With OFR2, we obtain for C in an interstitial position in TaPd8 (space group I4/mmm) (remark: in a cell of 18 atoms) an E_b of one added C atom of -1.12 eV and a change in cell volume induced by one extra carbon atom of 8.9 Å3.
With r²SCAN, we obtain for Ti4NH3 (space group R-3m) a formation energy from the elements of -0.79 eV atom⁻¹.
Calculations on the (10-10) face of Ba2NiSn6 (space group P-3m1) with r²SCAN (remark: on (10−10), next to Ba and Sn) yield an energy of dissociatively adsorbed NH3 with adjacent fragments, using the r²SCAN functional of 0.66 eV.
Calculations on Gd2Co2GaC (space group Immm) with r²SCAN (remark: the magnetic order is undecided) yield a total magnetic moment per atom of 0.00 μB per atom.
With HSE06, as a correction to r2SCAN+rVV10, we obtain for the (110) face of AgCd2AlTe4 (space group I-42m) (remark: about 0.3 eV less on a face of like energy) an ionisation energy calculated with HSE06 of 5.70 eV and a HSE06 electron affinity of 3.73 eV.
With r²SCAN, we obtain for CeTiGe (space group P4/nmm) a calculated VBM–CBM gap of 0.00 eV. Experimentally, CeTiGe (P4/nmm) has a band gap of 0 eV (tetragonal, a metal, no gap).
With r²SCAN, we obtain for Sc7TaW12O48 (space group P1) a volume per atom of 18.4 Å3/atom.
With r²SCAN, we obtain for ReAl6 (space group Cmcm) a shear modulus μ of 79 GPa and a Young's modulus E of 195 GPa.